Simulation summary

Crystal; Space group; System; Theory; IP [eV]
rutile MgF2; P42/mnm; (110) surface, 9.8 Å film; DFT (LDA); 9.0
β-Ga₂O₃ (100) surface; -; film thickness 17.9 Å; HSE06@PBE; 8.4